{"compound": "Ta2Nb2VC5", "space_group": "R3m", "method": "MACE-MPA-0 (machine-learned potential)", "compression modulus [GPa]": 333}
{"compound": "ULiO3", "space_group": "R-3c, No. 167", "method": "SevenNet-l3i5 (machine-learned potential)", "compression modulus [GPa]": 118}
{"compound": "Ag4Cr", "space_group": "P-1, No. 2", "method": "PET-OMat-S (machine-learned potential)", "compression modulus [GPa]": 79}
{"compound": "strontium hexafluorotitanate (SrTiF6)", "space_group": "R-3m, No. 166", "system": "in the unit cell of SrCrF6", "method": "DFT-LDA", "compression modulus [GPa]": 115}
{"compound": "AgRbC2", "space_group": "P4_2/mmc, No. 131", "method": "HSE06 hybrid DFT", "compression modulus [GPa]": 25}
{"compound": "NiPbCl6", "space_group": "R-3", "method": "DFT (PBEsol)", "compression modulus [GPa]": 29}
{"compound": "HfTa2Sr3O9", "space_group": "P-3m1, No. 164", "method": "r2SCAN meta-GGA", "compression modulus [GPa]": 191}
{"compound": "CaRb2F2I2", "space_group": "I4/mmm, No. 139", "method": "DFT (PBEsol)", "compression modulus [GPa]": 20}
{"compound": "FeScC2", "space_group": "Amm2, No. 38", "method": "DFT (PBEsol)", "compression modulus [GPa]": 190}
{"compound": "Mo3WTa4", "space_group": "Fmmm, No. 69", "method": "MACE-MPA-0 (machine-learned potential)", "compression modulus [GPa]": 276}
{"compound": "PbCdRb2", "space_group": "Cmcm, No. 63", "system": "in the unit cell of Cs2CdPb", "method": "PET-MAD-S 1.6 (machine-learned potential)", "compression modulus [GPa]": 7}
{"compound": "SnNiCo2", "space_group": "P4/mmm, No. 123", "method": "GAM", "compression modulus [GPa]": 135}
{"compound": "Ni3Pd2PtCo4", "space_group": "P4mm, No. 99", "method": "DFT (PBEsol)", "compression modulus [GPa]": 229}
{"compound": "C8H10FNO", "space_group": "P-1, No. 2", "method": "rVV10", "compression modulus [GPa]": 15}
{"compound": "Cd2Ag2ScLaAs4", "space_group": "P3m1, No. 156", "method": "PET-OMAD-S (machine-learned potential)", "compression modulus [GPa]": 74}
{"compound": "Pd6MnV", "space_group": "P4/mmm, No. 123", "method": "MACE-MPA-0 (machine-learned potential)", "compression modulus [GPa]": 161}